First-principles data

Calculations on Nb3Si2Se4S2F6 [#143] with optB86b-vdW yield an E_exfol of 13.3 meV Å⁻².